DFT results

TiV₂Ru [Immm, orthorhombic] was studied in r2SCAN, where its room-temperature resistivity equals 9.7 μΩ·cm.
Mg2ScCu [I4/mmm] was studied in PBEsol, where its room-temperature resistivity equals 21.7 μΩ·cm.
Hf₂Co [I4/mcm, tetragonal] was studied in r2SCAN, where its room-temperature resistivity equals 83.2 μΩ·cm.
Ni2AuIn2 [P3m1] was studied in r2SCAN, where its room-temperature resistivity equals 10.4 μΩ·cm.
Within PBEsol, RuPt₂Au [P4/mmm, tetragonal] is found to have a room-temperature resistivity of 13.0 μΩ·cm.
Sc₆Al₂CN [Fm3̄m, cubic] (+1.2% axial strain in the [111] direction) was studied in PBEsol, where its room-temperature resistivity equals 22.3 μΩ·cm.
AlGa [R3̄m, rhombohedral] was studied in PBEsol, where its room-temperature resistivity equals 5.2 μΩ·cm.
Within r2SCAN, BaPd [R-3m] (remark: doubtful) is found to have a room-temperature resistivity of 22.7 μΩ·cm.